* Ru2SrAsP [I4mm, no. 107]: DFT-r2SCAN electrons per atom (filled shells, P 3p) 3.6, band centre from the Fermi level (filled shells, P 3p) -4.55 eV